Computed values

Q: What does DFT-PBEsol give for Ti2SiO6 in C2?
A: The shortest Ti–X distance (X in the first shell) is 1.803 Å and the longest Ti bond length in the first coordination shell is 1.814 Å.

Task: estimate the DFT-PBEsol result for HfTiV2Si4 in Pm, No. 6.
Answer: shortest Ti–X distance (X in the first shell) 2.581 Å and longest Ti bond length in the first coordination shell 2.800 Å

Task: estimate the DFT (r2SCAN) result for TiWO5 in Pm, No. 6.
Answer: shortest Ti–X distance (X in the first shell) 1.860 Å and longest Ti bond length in the first coordination shell 2.139 Å

Q: What does DFT (r2SCAN) give for TiNbMo4 in P2/m, No. 10?
A: The shortest Ti–X distance (X in the first shell) is 2.724 Å and the longest Ti bond length in the first coordination shell is 3.150 Å.

Q: What does DFT-PBE give for KLaTi2O6 in Amm2, No. 38 (ε_[001] = -2%, uniaxial) (remark: doubtful)?
A: The shortest Ti–X distance (X in the first shell) is 1.925 Å and the longest Ti bond length in the first coordination shell is 2.035 Å.

Task: estimate the DFT-PBEsol result for ordered Hf0.5Ti0.5O2 in C2/m, No. 12.
Answer: shortest Ti–X distance (X in the first shell) 1.876 Å and longest Ti bond length in the first coordination shell 2.153 Å

Q: What does DFT-PBEsol give for Zr2TiN3 in P2_1/m, No. 11?
A: The shortest Ti–X distance (X in the first shell) is 2.138 Å and the longest Ti bond length in the first coordination shell is 2.205 Å.

Task: estimate the DFT (r2SCAN) result for TiTaSi4 in P21/m.
Answer: shortest Ti–X distance (X in the first shell) 2.578 Å and longest Ti bond length in the first coordination shell 2.851 Å